DFT results

* perovskite CaTiO3 with 1 Y for Ti and 1 Ta for Ti in 8 formula units, lowest arrangement found, stress-free, space group P1, pseudocubic axes a ≤ b ≤ c, single domain at 0 K and fixed strain: DFT-PBEsol (remark: the same calculation in r2SCAN+rVV10 missed its lab check; the cell is polar, so this may be a frozen ferroelectric's response; r2SCAN+rVV10 overestimates undoped CaTiO3's permittivity) permittivity between fields of ±1 MV/cm (along a) 145, polarization induced by 1 MV/cm (along a, in the stiffer sense) 12.25 μC/cm², energy density stored at 1 MV/cm (along a, in the stiffer sense) 5.86 J/cm³, polarization induced by 1 MV/cm (along a, in the softer sense) 13.25 μC/cm², energy density stored at 1 MV/cm (along a, in the softer sense) 4.44 J/cm³
* rutile TiO2, (111) film at -3% biaxial strain, space group Cm, the ideal rutile cell's axes a ≤ b, single domain at 0 K and fixed strain: DFT (LDA) (remark: the same calculation in r2SCAN+rVV10 missed its lab check; functionals disagree on how polar it is; seems to include a switch that may be irreversible; the cell is polar, so this may be a frozen ferroelectric's response; undoped rutile TiO2 comes out much too soft) permittivity between fields of ±1 MV/cm (normal to the film) 288, polarization induced by 1 MV/cm (normal to the film, in the stiffer sense) 18.56 μC/cm², energy density stored at 1 MV/cm (normal to the film, in the stiffer sense) 6.62 J/cm³
* TiO2:Al,F (rutile, 1 Al_Ti + 1 F_O in 8 f.u.), lowest-energy config. found, (110) film, 0% biaxial strain, SG Cm, ideal rutile axes a ≤ b, single-domain, 0 K, const. strain: r2SCAN+rVV10 with PBEsol's Born charges and ε∞ (remark: this method missed its lab check; the field probably drives it into or near another form; the cell is polar, so this may be a frozen ferroelectric's response; undoped rutile TiO2 comes out much too soft) permittivity between fields of ±1 MV/cm (normal to the film) 130, polarization induced by 1 MV/cm (normal to the film, in the stiffer sense) 6.25 μC/cm², energy density stored at 1 MV/cm (normal to the film, in the stiffer sense) 2.97 J/cm³
* TiO2:Sc (rutile, 2 Sc_Ti + 1 V_O in 8 f.u.), most stable of the arrangements considered, (110) epilayer, 0% equibiaxial strain, symmetry Imm2, ideal rutile lattice directions (a ≤ b), one domain at 0 K, strain held constant: DFT-PBEsol (remark: the same calculation in r2SCAN+rVV10 missed its lab check; for one orientation of the dopants; undoped rutile TiO2 comes out much too soft) permittivity between fields of ±1 MV/cm (normal to the film) 19.2, polarization induced by 1 MV/cm (normal to the film, in the stiffer sense) 1.58 μC/cm², energy density stored at 1 MV/cm (normal to the film, in the stiffer sense) 0.78 J/cm³